Calculated properties

ordered AlSb₀.₁₂₅As₀.₈₇₅ [#216], C-for-As substitution (CAs), site 24g of an ordered alloy, 4 Al neighbours, ⟨d⟩ = 2.47 Å / DD-RSH-CAM (remark: this method missed its lab check) / highest thermodynamically stable charge state: 0.00 e / lowest thermodynamically stable charge state: -1 e